DD-PBE0 on HSE06 geometries predicts that the $\mathrm{C_{O}}$–$\mathrm{Zr_{Al}}$ pair in corundum (aluminum(III) oxide) (q = 0, S = 1/2, approximately C1 symmetry) has a total spin population on the Al atoms of 0.02 electrons, a total spin population on the C atoms of 0.74 electrons, a total spin population on the O atoms of 0.15 electrons and a total spin population on the Zr atoms of 0.08 electrons.